Simulation summary

Calculations on Ag2VO3F (P21/c) with r²SCAN shifted to the HSE06 gap yield an onset of direct absorption at 1 per μm of 3.10 eV, a calculated onset above band gap of 0.17 eV, an onset of direct absorption at 10 per μm of 3.33 eV, a direct absorption at 589 nm of 0.00 per μm and an efficiency of an ideal solar cell 0.5 μm thick by direct absorption of 3.8 %.

Calculations on monoclinic Ra2OAtF (C2/m, monoclinic) with r²SCAN shifted to the HSE06 gap + spin-orbit coupling yield an onset of direct absorption at 1 per μm of 3.46 eV, a calculated onset above band gap of 0.10 eV, an onset of direct absorption at 10 per μm of 4.77 eV, a direct absorption at 589 nm of 0.00 per μm and an efficiency of an ideal solar cell 0.5 μm thick by direct absorption of 1.4 %.

With r²SCAN shifted to the HSE06 gap, we obtain for hexagonal AlNiDy3S7 (P6_3, hexagonal) (remark: 4f levels left out) an onset of direct absorption at 1 per μm of 2.99 eV, a calculated onset above band gap of 0.11 eV, an onset of direct absorption at 10 per μm of 3.10 eV, a direct absorption at 589 nm of 0.00 per μm and an efficiency of an ideal solar cell 0.5 μm thick by direct absorption of 4.4 %.

Calculations on K2Se (Pnma) with r²SCAN+rVV10 shifted to the HSE06 gap yield an onset of direct absorption at 1 per μm of 3.04 eV, a calculated onset above band gap of 0.08 eV, an onset of direct absorption at 10 per μm of 3.88 eV, a direct absorption at 589 nm of 0.00 per μm and an efficiency of an ideal solar cell 0.5 μm thick by direct absorption of 4.2 %.

Calculations on orthorhombic PbKIF2 (Cmcm, orthorhombic) with r²SCAN shifted to the HSE06 gap yield an onset of direct absorption at 1 per μm of 4.58 eV, a calculated onset above band gap of 0.42 eV, an onset of direct absorption at 10 per μm of 4.68 eV, a direct absorption at 589 nm of 0.00 per μm and an efficiency of an ideal solar cell 0.5 μm thick by direct absorption of 0.0 %.

With r²SCAN shifted to the HSE06 gap, we obtain for tetragonal ZrNaRb2OF5 (I4mm, tetragonal) an onset of direct absorption at 1 per μm of 6.99 eV, a calculated onset above band gap of 0.06 eV, an onset of direct absorption at 10 per μm of 7.82 eV, a direct absorption at 589 nm of 0.00 per μm and an efficiency of an ideal solar cell 0.5 μm thick by direct absorption of 0.0 %.

With r²SCAN shifted to the HSE06 gap, we obtain for beta-MoO3 (P2_1/c, monoclinic) an onset of direct absorption at 1 per μm of 3.63 eV, a calculated onset above band gap of 0.58 eV, an onset of direct absorption at 10 per μm of 3.92 eV, a direct absorption at 589 nm of 0.00 per μm and an efficiency of an ideal solar cell 0.5 μm thick by direct absorption of 1.2 %.

With r²SCAN+rVV10 shifted to the HSE06 gap, we obtain for trigonal InSb3F18 (P-3c1, trigonal) an onset of direct absorption at 1 per μm of 6.33 eV, a calculated onset above band gap of 0.18 eV, an onset of direct absorption at 10 per μm of 7.03 eV, a direct absorption at 589 nm of 0.00 per μm and an efficiency of an ideal solar cell 0.5 μm thick by direct absorption of 0.0 %.